Calculated properties

Fe3Co5Pt8 (Amm2) / rev-vdW-DF2 / net magnetic moment μ 1.27 μ_B/atom
Li2BiNbO6 (P4/m), at 16 GPa / DFT (r2SCAN) / calculated Eg (direct) 0.913 eV
hafnium zirconium nitride (HfZr5N6) (P-6m2) / PET-OMat-S (machine-learned potential) / K0 233 GPa
SnSSe (P3m1) / DFT-LDA (remark: doubtful: it includes the strain energy of another functional's geometry) / E_form -0.41 eV atom⁻¹
zincblende zinc oxide, shear strain of +3.6% between the [001] and [110] directions / DFT (PBE) / effective mass of electrons 0.13 m_0; vs expt.: unstrained ZnO (wurtzite, P63mc): electron mass = 0.27 m_e
barium zirconium titanium oxide (Ba2ZrTiO6) (P4/mmm), shear strain of +3.6% between the [100] and [001] directions / PET-OMat-S (machine-learned potential) / energy relative to the unstrained structure 5.596 meV per atom / shear stress 3.521 GPa
Cd5PbS2Se4 (Cm), under uniaxial strain of +1.5% in the [010] direction / DFT (PBEsol) (remark: doubtful) / hole eff. mass (directional harmonic avg.) 0.881 m_0
Al2In3NP4 (R3m) / GFN1-xTB (tight binding) / volume 22.4 Å³/atom